Calculations on S-site Sn in free-standing 1T-SnS2 single layer with dielectric-dependent range-separated hybrid r2SCAN (remark: a charge is only barely stable; such values missed their lab check) yield a (−1/−2) CTL above the VBM of 3.48 eV, a (−1/−2) CTL below the CBM of 0.11 eV and a defect level ε(-1/-2) with respect to the vacuum level of -4.55 eV.

Calculations on the Ti–Y complex (Ti_Hf–Y_Hf) in ordered Hf0.5Zr0.5O2 (space group Pc) (polar orthorhombic phase, alternating Hf/Zr (001) layers, charge state 0, S = 1/2, approximately C1 symmetry) with DD-PBE0 on HSE06 geometries (remark: a lower, rearranged state exists) yield a summed spin population Σρ(Hf) of -0.01 electrons, a summed spin population Σρ(O) of 1.05 electrons, a summed spin population Σρ(Ti) of -0.04 electrons, a summed spin population Σρ(Y) of 0.00 electrons and a summed spin population Σρ(Zr) of -0.01 electrons.

With PBEsol on HSE06 geometries, we obtain for Pd substituting for Al (Pd_Al) in wurtzite AlN (space group P63mc) (charge -2, spin 1/2, about Cs symmetry, nucleus: Al with 4 N at 1.82 to 1.92 Å, 3.09 Å from the atom with the most spin) (remark: the isotropic part lacks core polarization) a ²⁷Al Fermi contact coupling A_iso of -5.36 MHz and a ²⁷Al anisotropic hyperfine constant b (A∥ = a + 2b) of 0.39 MHz.

Calculations on the aqueous oxidation of the Cd-Se bond of Cd(OH)(H2O)2-SeH (a cluster model of CdSe) by H2O2 (3 further explicit waters, etchant at 1 mol/L, multistep oxidation) with ωB97M-V/SMD//B3LYP-D4 (remark: this method missed its lab check; includes the metal's uptake of water; the metal may hold too few waters) yield a ΔG(separated reactants → reactant complex) at 25 °C of -6.4 kJ/mol, a Gibbs free energy of the first transition state (Cd-O bond formation and 2 H transfers) relative to the separated reactants at 25 °C of 14.4 kJ/mol, a relative free energy of the pre-cleavage intermediate carrying a new non-aqua ligand on the metal (25 °C, sum of isolated reactants set to zero) of -2.6 kJ/mol and a G_rel of the product complex (25 °C, reference: infinitely separated reactants) of -142.9 kJ/mol.

With LAK with a full core hole on r2SCAN geometries, we obtain for an O atom (neighbours Zn at 1.88 Å (which has 5 O), Zn at 1.90 Å (4 O), In at 2.05 Å (5 O)) in amorphous In-Zn mixed oxide with a molar In-to-Zn ratio of 2:1 (defect-free, melt-quenched sample 8, broadened by 1 eV, energy scale aligned to the experimental peak of ZnO) (remark: such values missed their lab check; a learned potential made the glass) an E_onset (O K-edge, σ = 0.25 Mb) of 531.19 eV, an O K-edge XAS centroid (528–548 eV) of 538.55 eV, an energy of the 1st of 5 peaks in the oxygen K-edge X-ray absorption spectrum of 533.2 eV, a position of the 2nd of 5 oxygen K-edge absorption peaks of 536.2 eV, a position of the 3rd of 5 oxygen K-edge X-ray absorption peaks of 540.8 eV and an energy of the 4th of 5 peaks in the oxygen K-edge X-ray absorption spectrum of 544.3 eV.

Calculations on a 6-atom Pd cluster on θ-TaN(0001), with a full layer of NH in the places of the next N (lowest form found, unreacted with the surface) with DFT (PBEsol) (remark: the same calculation in r2SCAN+rVV10 missed its lab check; a larger cell may hold a lower, longer shape; an idealized termination) yield a −E_form per atom of the adsorbed cluster, relative to isolated adatoms (positive = stable) of 1.29 eV, an energy to remove one atom from the cluster as an isolated adatom of 1.82 eV, a per-atom energy with the bulk metal as zero of 1.85 eV, an E_b = (E_slab + n E_atom − E_cluster/slab)/n of 2.60 eV and a fragmentation energy into adsorbed clusters of 3 and 3 atoms of 3.12 eV.

With RPBE//rev-vdW-DF2, we obtain for the reaction IrF6* → IrF5* + F* on Si-terminated IrSi(011) (axes b < a < c) precovered with 7.6 Cl per nm² (1.57 nm² cell) (remark: the barrier may be too high, as the path starts above the reactants' lowest state; the layer rearranges into a higher form than its reference, and a lower one may exist; the saddle is mainly another motion than the bond's breaking) an activation energy from the adsorbed reactant of 0.37 eV.

With transition-state theory with Eckart tunneling on r2SCAN-D4//ωB97X-D3(BJ), we obtain for the gas-phase conversion of WOF3I to WOF2I2 via protonolysis by HI with release of HF (remark: the same calculation in ωB97M-V missed its lab check on rates) a log10 rate constant (cm3 molecule-1 s-1, 100 °C, high-P limit) of -20.2, a log10 rate constant (cm3 molecule-1 s-1, 200 °C, high-P limit) of -18.9, a log10 rate constant (cm3 molecule-1 s-1, 300 °C, high-P limit) of -18.0 and a log10 rate constant (cm3 molecule-1 s-1, 400 °C, high-P limit) of -17.4.